DFT (PBEsol) run on Sr2OS (11-20) surface in R-3m, 7.8 Å film finished: surface energy = 0.70 J/m2
PBEsol+D3 run on Li4NF in I41/a, (001) surface, 9.8 Å film finished: surface energy = 1.21 J/m2